At the r²SCAN + Boltzmann transport with a constant relaxation time level, AlHfPt in P-62c, hexagonal (r2SCAN structure) (remark: this method missed its lab check on Hall coefficients for a constant mean free path; so anisotropic that a polycrystal's value can lie far from the mean) shows an ordinary Hall effect (OHE) coefficient in a weak a-axis magnetic field at 295 K (negative for electrons) of 2.66 ×10⁻¹⁰ m³/C, an ordinary weak-field Hall coefficient at 295 K with the field along the c axis (negative for electron-like carriers) of 62.8 ×10⁻¹⁰ m³/C and a direction-averaged initial slope dρ_H/dB of the ordinary Hall resistivity at 295 K (negative if electron-like) of 22.7 ×10⁻¹⁰ m³/C.

According to r²SCAN + Boltzmann transport with a constant relaxation time, Al3LuNi2 in P6/mmm, hexagonal (r2SCAN structure) (remark: this method missed its lab check on Hall coefficients for a constant mean free path; the mean Hall coefficient's sign depends on the scattering that is assumed) has an ordinary Hall effect (OHE) coefficient in a weak a-axis magnetic field at 295 K (negative for electrons) of 3.51 ×10⁻¹⁰ m³/C, an ordinary weak-field Hall coefficient at 295 K with the field along the c axis (negative for electron-like carriers) of -4.20 ×10⁻¹⁰ m³/C and a direction-averaged initial slope dρ_H/dB of the ordinary Hall resistivity at 295 K (negative if electron-like) of 0.940 ×10⁻¹⁰ m³/C.

According to r²SCAN + spin-orbit coupling + Boltzmann transport with a constant relaxation time, RuSiTi in Pnma, orthorhombic (r2SCAN structure, axes b < a < c) (remark: the same calculation in r2SCAN missed its lab check on Hall coefficients for a constant mean free path; the mean Hall coefficient's sign depends on the scattering that is assumed) has an ordinary Hall effect (OHE) coefficient in a weak a-axis magnetic field at 295 K (negative for electrons) of 20.1 ×10⁻¹⁰ m³/C, an ordinary low-field Hall coefficient R_H for B ∥ b at 295 K (negative for electrons) of -9.85 ×10⁻¹⁰ m³/C, an ordinary weak-field Hall coefficient at 295 K with the field along the c axis (negative for electron-like carriers) of -3.05 ×10⁻¹⁰ m³/C and a direction-averaged initial slope dρ_H/dB of the ordinary Hall resistivity at 295 K (negative if electron-like) of 2.40 ×10⁻¹⁰ m³/C.

According to LAK + Boltzmann transport with a constant relaxation time, YNi2P2 in I4/mmm (r2SCAN structure) (remark: the same calculation in r2SCAN missed its lab check on Hall coefficients for a constant mean free path) has an ordinary Hall effect (OHE) coefficient in a weak a-axis magnetic field at 295 K (negative for electrons) of 1.16 ×10⁻¹⁰ m³/C, an ordinary weak-field Hall coefficient at 295 K with the field along the c axis (negative for electron-like carriers) of 1.72 ×10⁻¹⁰ m³/C and a direction-averaged initial slope dρ_H/dB of the ordinary Hall resistivity at 295 K (negative if electron-like) of 1.34 ×10⁻¹⁰ m³/C.